Q: What does derived from a search for surface states (r2SCAN) give for MgSb2O6 (space group P42/mnm) (remark: may differ on a face or cut of like energy)?
A: The semi-local surface gap normalised to the bulk value, E_g,surf/E_g,bulk is 50 %.

Task: estimate the derived from a search for surface states (r2SCAN) result for pyrite-type RuS2 (space group Pa-3).
Answer: semi-local surface gap normalised to the bulk value, E_g,surf/E_g,bulk 73 %

Q: What does derived from a search for surface states (r2SCAN) give for CdAlAsSe (space group Pca21)?
A: The semi-local surface gap normalised to the bulk value, E_g,surf/E_g,bulk is 100 %.

Task: estimate the derived from a search for surface states (r2SCAN) result for triclinic Ag2InGaSeS3 (space group P1) (remark: may differ on a face or cut of like energy).
Answer: semi-local surface gap normalised to the bulk value, E_g,surf/E_g,bulk 100 %

Q: What does derived from a search for surface states (r2SCAN) give for cubic Mg6TiO8 (space group Fm-3m)?
A: The semi-local surface gap normalised to the bulk value, E_g,surf/E_g,bulk is 89 %.

Q: What does derived from a search for surface states (r2SCAN) give for defect chalcopyrite zinc aluminum selenide (remark: may differ on a face or cut of like energy)?
A: The semi-local surface gap normalised to the bulk value, E_g,surf/E_g,bulk is 63 %.

Q: What does derived from a search for surface states (r2SCAN) give for monoclinic ThB4O8 (space group C2/c) (remark: may differ on a face or cut of like energy)?
A: The semi-local surface gap normalised to the bulk value, E_g,surf/E_g,bulk is 89 %.

Q: What does derived from a search for surface states (r2SCAN) give for tetragonal Cd5TeS4 (space group I-4) (remark: may differ on a face or cut of like energy)?
A: The semi-local surface gap normalised to the bulk value, E_g,surf/E_g,bulk is 99 %.

Task: estimate the derived from a search for surface states (r2SCAN) result for tetragonal Ag2BeSnS4 (space group I-42m) (remark: may differ on a face or cut of like energy).
Answer: semi-local surface gap normalised to the bulk value, E_g,surf/E_g,bulk 100 %

Q: What does derived from a search for surface states (r2SCAN) give for orthorhombic InGa2N3 (space group Cmc2_1) (remark: may differ on a face or cut of like energy)?
A: The semi-local surface gap normalised to the bulk value, E_g,surf/E_g,bulk is 86 %.

Q: What does derived from a search for surface states (r2SCAN) give for Mg5ZnO6 (space group C2/m) (remark: may differ on a face or cut of like energy)?
A: The semi-local surface gap normalised to the bulk value, E_g,surf/E_g,bulk is 80 %.

Q: What does derived from a search for surface states (r2SCAN) give for rhombohedral MgZrN2 (space group R-3m)?
A: The semi-local surface gap normalised to the bulk value, E_g,surf/E_g,bulk is 91 %.